triclinic Ca4Mg3FeSi8O24 (P1) was studied in r2SCAN+U, where its closest Si–O contact distance equals 1.59 angstrom, its closest Mg–O contact distance equals 2.04 angstrom, its closest Fe–O contact distance equals 2.05 angstrom and its closest Ca–O contact distance equals 2.32 angstrom.
rhombohedral Ca-Y-Al compound Ca3YAl8 (R3m) was studied in r²SCAN (remark: metallic, and in good metals electrons carry most of the heat), where its bulk modulus divided by modulus of rigidity equals 1.31, its longitudinal speed of sound equals 6.91 km/s, its transverse speed of sound equals 4.25 km/s, its average acoustic velocity equals 4.69 km/s, its Debye temperature equals 507 K and its minimum lattice contribution to the thermal conductivity equals 1.1 W m⁻¹ K⁻¹.
Within r²SCAN, orthorhombic Ca-Y-Ga compound CaYGa3 (Cmcm) is found to have an optical dielectric constant (real part, 633 nm) of 0.07 and an ε2 at 633 nm of 18.
Within r²SCAN, tetragonal La-Sc-Pd compound La2ScPd2 (P4/mbm) is found to have a ρλ figure of merit along the worst transport axis of 22.7 ×10⁻¹⁶ Ω m².